[r²SCAN] a-InGaZnO4 (cooling rate 3 K/ps), Ga atom (bonded to 4 O; 2.49 Å from the defect) at interstitial H (charge -1; as a hydroxyl; nearest metals Ga at 2.5 Å, Zn at 2.5 Å, In at 2.6 Å, In at 2.6 Å and Zn at 3.3 Å) (remark: such values missed their lab check; a learned potential made the glass; it may ionize in a larger cell; metals trap two of the electrons, and in HSE06 such forms are almost never as stable as charge +1): C_Q(⁷¹Ga) = -7.0 MHz, quadrupole asymmetry parameter η = 0.73